Within DFT (PBEsol), SrSbAsO6 (11-20) in No. 149 (film 5.1 angstroms in thickness) is found to have an E_surf of 0.88 J m⁻².

Ti2NbC in No. 12 was studied in HSE06 hybrid DFT, where its calculated E_gap equals 0.00 eV.

Within optPBE-vdW, WC-type ruthenium monoboride is found to have a near-Fermi-level density of states (DOS, window half-width ≈ 0.2 eV) of 0.295 states/eV per atom and an average Fermi velocity of 6.322 10⁵ m/s.

A neutral Cu interstitial in InGa2B2Sb5 in Cm (30-atom cell, from the pure elements) was studied in N12 (remark: doubtful: it includes the strain energy of another functional's geometry), where its defect formation enthalpy ΔH_f equals 1.08 eV.

Within HSE06 hybrid DFT, the neutral Si vacancy (V_Si) in Ba2Au3Si in No. 25 (simulation box of 24 atoms) is found to have a near-Fermi-level density of states (DOS, window half-width ≈ 0.4 eV) of 0.422 states/eV per atom.

A neutral As vacancy (6-fold site) in ScRh6As4 in P-6m2 (33-atom cell, from the pure elements) was studied in HSE06 hybrid DFT (remark: doubtful: it includes the strain energy of another functional's geometry), where its defect formation enthalpy ΔH_f equals 2.72 eV.

Hf3ZrRh2 in P4/mmm was studied in r²SCAN+SOC, where its near-Fermi-level density of states (DOS, window half-width ≈ 0.4 eV) equals 0.799 states/eV per atom.

A neutral H interstitial defect (H_i) in Pt5AlSn in No. 123 (simulation box of 28 atoms) was studied in AM05, where its near-Fermi-level density of states (DOS, window half-width ≈ 0.4 eV) equals 0.416 states/eV per atom.

Within HSE06 hybrid DFT, TaWMoP3 in No. 187 is found to have a near-Fermi-level density of states (DOS, window half-width ≈ 0.4 eV) of 0.360 states/eV per atom.

Within HSE06 hybrid DFT, Co substituting for Ni in Ti4Pt3NiGe4 in R3m (1 in 4) is found to have a substitution energy of 1.08 eV.

The (10-10) surface of LiAuH2 in R-3m (9.1 Å film) was studied in mBEEF, where its CBM depth below vacuum equals 4.04 eV.

Within HSEsol, Cl on the O site (Cl_O) (site 3 of 3) in Ba6O5F in No. 12 (sublattice concentration 1/15) is found to have a near-Fermi-level density of states (DOS, window half-width ≈ 0.4 eV) of 0.190 states/eV per atom.

Cs4CaF5 in No. 87 was studied in DFT (PBEsol), where its minimum optical phonon frequency ω_min at the Γ point (imaginary modes negative) equals 33.11 cm-1.

The neutral Co vacancy (V_Co) in NbMnCoGa in No. 216 (32-site supercell, all Δμ = 0 relative to the elemental phases) was studied in DFT (PBEsol), where its defect formation enthalpy ΔH_f equals 1.91 eV.

LaNi2Ga (10-10) in No. 166 (film 12.0 angstroms in thickness) was studied in r2SCAN meta-GGA, where its vacuum work function equals 3.65 eV.

Within PET-OMat-S (machine-learned potential), Ag2GeSSe2 in Cmc21 is found to have an isotropic shear modulus μ (Hill approximation) of 12.80 GPa, a Hill-averaged Young's modulus of 35.03 GPa, a Poisson's ratio (Voigt–Reuss–Hill average) of 0.368, a longitudinal wave velocity of the polycrystalline aggregate of 3.414 km/s, an isotropic aggregate V_S of 1.560 km/s and a Debye temperature from elastic constants of 178.6 K.